Ru2B3 (P63/mmc), neutral Ru-on-B antisite defect (6-fold site), 40-atom cell by r2SCAN -> electronic density of states near the Fermi level (within about 0.4 eV) 0.356 states/eV per atom
SnSi4Ge5 (Cm), substitutional B on the Si site (site 4 of 4), 1 in 12 by GFN1-xTB (tight binding) -> electronic density of states near the Fermi level (within about 0.4 eV) 0.142 states/eV per atom
YTaSi2 (Pmc21), Hf substituting for Ta, 25% Hf by PBE -> electronic density of states near the Fermi level (within about 0.4 eV) 0.365 states/eV per atom
osbornite (titanium nitride), substitutional Cl on the N site, 1 in 16 by PBE -> electronic density of states near the Fermi level (within about 0.4 eV) 0.425 states/eV per atom
Mg3InPt4Zn4 (Pmm2) by PBEsol -> electronic density of states near the Fermi level (within about 0.4 eV) 0.300 states/eV per atom, energy relative to the composition-weighted average of MgPtZn and InPtZn in their Imma forms -18.39 meV atom⁻¹
lanthanum (I4/mmm) by PBEsol -> electronic density of states near the Fermi level (within about 0.4 eV) 1.623 states/eV per atom
CuIr (R-3m), neutral B at an interstitial site, 32-atom cell by PBEsol -> electronic density of states near the Fermi level (within about 0.4 eV) 0.873 states/eV per atom
TiTaC2 (P4/mmm), Mn substituting for Ti, 1 in 8 by r2SCAN -> electronic density of states near the Fermi level (within about 0.4 eV) 0.314 states/eV per atom, spin polarisation of the electronic states near the Fermi level 10.80 %, total spin magnetic moment of the cell 3.096 μB, maximum local spin moment 3.195 μB